Calculated properties

- YMnInO5 (P21/c): r²SCAN+U atomic volume 12 Å^3/atom
- Ag5 Bi1 S3 Se1 (P2_1): r²SCAN+rVV10 atomic volume 21 Å^3/atom